Simulation summary

| formula | space group | case | theory | remark | result |
|---|---|---|---|---|---|
| rhombohedral Sr8CuN4 | R-3m, no. 166 | - | DFT (PBEsol) | - | atomic volume 27.3 A^3/atom |
| rhombohedral SrPd4O8 | R-3m, no. 166 | - | revTPSS | doubtful: the average over energy may be far from the value at the Fermi level itself, and can even change the other way | density of states within about 0.4 eV of the Fermi energy 0.788 states/eV per atom |
| orthorhombic In2Al2PAs3 | Cmmm, no. 65 | P = 2 GPa | HSE06 hybrid DFT | - | calculated E_g 0.00 eV |
| tetragonal Ni4Se | P-421c, no. 114 | - | SevenNet-0 (machine-learned potential) | - | enthalpy of formation 0.07 eV/atom |
| Mn2Rh4NiPd | Cmmm | - | DFT (PBEsol) | - | atomic volume 12.9 A^3/atom |
| AuPd2SnBi | P3m1 | - | DFT (PBEsol) | - | calculated E_g 0.00 eV |
| orthorhombic InGa4N3Sb2 | Imm2, no. 44 | - | r2SCAN meta-GGA | - | density of states within about 0.2 eV of the Fermi energy 0.291 states/eV per atom |
| rhombohedral GdNdO2 | R-3m, no. 166 | - | SevenNet-0 (machine-learned potential) | without LO-TO splitting | highest optical phonon frequency at Γ 371 cm^-1 |
| wurtzite AlN | - | - | PBEsol+D3(BJ) | - | electron effective mass m* 0.30 m0 |
| orthorhombic Nb2Ir5Mn | Amm2, no. 38 | - | DFT (PBEsol) | - | atomic volume 14.4 A^3/atom |
| Cu4CdHgCl8 | Amm2 | - | r2SCAN meta-GGA | - | atomic volume 23.6 A^3/atom |
| monoclinic Cd5Be3S7Te | Cm, no. 8 | - | DFT (PBEsol) | - | atomic volume 21.2 A^3/atom |